DFT results

Task: estimate the ωB97M-V/C-PCM//B3LYP-D4 result for HF2⁻ attack on an In(OH)F(H2O)-OIn(OH)2(H2O) cluster representing In2O3 with In–O bond rupture in aqueous medium (3 addl. explicit H2O, 1 M etchant, alt. path (not lowest found), ligand association at the metal first) (remark: this method missed its lab check; the metal has fewer neighbors than in many solids, so may react far more easily than its film; the metal may hold too few waters; ωB97M-V's barriers on metals are below measured ones; forms with a further bridge, which can be much lower, were left out).
Answer: Gibbs energy barrier at 25 °C (largest rise from the reactants or any minimum reached first) 53.3 kJ/mol

Task: estimate the LAK on r²SCAN geometries result for an H atom (of a hydroxyl; nearest O at 0.974 and 2.00 Å; its O has Ga at 1.94 Å (which has 3 O), Ga at 1.99 Å (5 O)) at interstitial H (charge -1; as a hydroxyl; nearest metals Ga at 2.3 Å, Ga at 2.5 Å, Ga at 2.5 Å, Zn at 3.0 Å and Zn at 3.5 Å) in a-GaZnO (Ga:Zn = 1:2) (remark: such values missed their lab check, which had only other elements; a learned potential made the glass; metals trap two of the electrons, and in HSE06 such forms are almost never as stable as charge +1).
Answer: quadrupole coupling C_Q of ²H 0.264 MHz and field-gradient asymmetry η 0.11